DFT results

According to r2SCAN meta-GGA, Br interstitial migration in Ti5Si3 (space group P63/mcm) (highest saddle point on the [001] migration path, Br adjacent to 3 Ti) has a shortest Br-Ti distance of 2.31 Å, a distance of Br from the nearest ideal Ti site of 1.86 Å and a length of Br's hop of 2.56 Å.

According to r2SCAN meta-GGA, Br trapped at a vacancy of Ti in TiAl3 (space group I4/mmm) (Br next to 3 Ti and 9 Al, one Al atom moved from its own site to a site of Ti) has a shortest Br-Ti distance of 2.53 Å, a shortest Br-Al distance of 2.96 Å and a distance of Br from the nearest ideal Al site (a vacated one) of 0.10 Å.

According to r2SCAN meta-GGA, Br migration by the interstitial mechanism in TiSi (space group Pnma) (at rest Br takes a site of Si and pushes that atom out, at the highest saddle for diffusion in three dimensions, Br next to 6 Ti and 4 Si, host Si displaced off the lattice sites) has a shortest Br-Ti distance of 2.44 Å, a shortest Br-Si distance of 2.75 Å and a distance of Br from the nearest ideal Si site (a vacated one) of 0.53 Å.